[r2SCAN] CeSi2 (space group I4_1/amd): R(450 nm) = 54 %, R(550 nm) = 52 %, R(633 nm) = 55 %, R(650 nm) = 55 %
[r2SCAN] LaRh2B2 (space group Fddd): R(450 nm) = 47 %, R(550 nm) = 45 %, R(633 nm) = 40 %, R(650 nm) = 40 %
[r2SCAN] Sc4Rh7Sb6 (space group Im-3m): R(450 nm) = 45 %, R(550 nm) = 50 %, R(633 nm) = 53 %, R(650 nm) = 56 %
[r2SCAN] RuRh4Pd (space group P4/mmm): R(450 nm) = 77 %, R(550 nm) = 79 %, R(633 nm) = 81 %, R(650 nm) = 82 %
[r2SCAN] V6SiSb (space group Pm-3): R(450 nm) = 58 %, R(550 nm) = 59 %, R(633 nm) = 63 %, R(650 nm) = 63 %
[r2SCAN] ZrTi2As (space group Cmcm): R(450 nm) = 49 %, R(550 nm) = 47 %, R(633 nm) = 51 %, R(650 nm) = 52 %
[r2SCAN] BaAg2In2 (space group I4/mmm): R(450 nm) = 54 %, R(550 nm) = 72 %, R(633 nm) = 76 %, R(650 nm) = 76 %
[r2SCAN] Au2InAl (space group P2_1/m): R(450 nm) = 74 %, R(550 nm) = 71 %, R(633 nm) = 73 %, R(650 nm) = 74 %
[r2SCAN] Pd2Pt3 (space group I4/mmm): R(450 nm) = 70 %, R(550 nm) = 75 %, R(633 nm) = 78 %, R(650 nm) = 79 %
[r2SCAN] Mg4RuIrSn2 (space group P-6m2): R(450 nm) = 36 %, R(550 nm) = 46 %, R(633 nm) = 50 %, R(650 nm) = 51 %
[r2SCAN] FeRhAl2 (space group P4/mmm): R(450 nm) = 42 %, R(550 nm) = 55 %, R(633 nm) = 63 %, R(650 nm) = 63 %
[r2SCAN] CaLaPtZn (space group Amm2): R(450 nm) = 44 %, R(550 nm) = 49 %, R(633 nm) = 64 %, R(650 nm) = 66 %